WC predicts that a (10-10) surface slab of TaN (about 8 Å thick) has a DOS within ~0.2 eV of EF of 0.383 states/eV per atom.
LDA (VWN)+SOC predicts that 1T-TiSe2 (P-3m1) has a DOS within ~0.2 eV of EF of 0.330 states/eV per atom and an average electron speed at the Fermi level of 4.144 10⁵ m/s.
DFT-PBE predicts that delta-WN (P-6m2) has a DOS within ~0.2 eV of EF of 0.522 states/eV per atom and an average electron speed at the Fermi level of 6.948 10⁵ m/s.
DFT-PBE predicts that C11b MoSi2(001) (7.8 Å film) has a DOS within ~0.2 eV of EF of 0.467 states/eV per atom.
RPBE predicts that PdNiSi2 (Pmn21) has a DOS within ~0.2 eV of EF of 0.248 states/eV per atom.
DFT-r2SCAN gives tr6-CaSi2(11-20) (3.9 Å film) a DOS within ~0.2 eV of EF of 0.457 states/eV per atom.
PBE+D3(BJ) predicts that Heusler LuCu2In (Fm-3m) has a DOS within ~0.2 eV of EF of 0.321 states/eV per atom and an average electron speed at the Fermi level of 7.319 10⁵ m/s.
DFT-PBEsol predicts that LaRhSi3(100) (I4mm) (10.6 Å film) has a DOS within ~0.2 eV of EF of 0.368 states/eV per atom.
DFT-PBEsol gives V2CO (R-3m) a DOS within ~0.2 eV of EF of 0.532 states/eV per atom and an average electron speed at the Fermi level of 4.018 10⁵ m/s.
DFT-PBE gives L10 AgAu (P4/mmm) a DOS within ~0.2 eV of EF of 0.246 states/eV per atom and an average electron speed at the Fermi level of 11.47 10⁵ m/s.
DFT-PBEsol predicts that RuIr (P-6m2) has a DOS within ~0.2 eV of EF of 0.866 states/eV per atom and an average electron speed at the Fermi level of 5.603 10⁵ m/s.
r²SCAN+D4 gives SrAl4 (I4/mmm) a DOS within ~0.2 eV of EF of 0.226 states/eV per atom.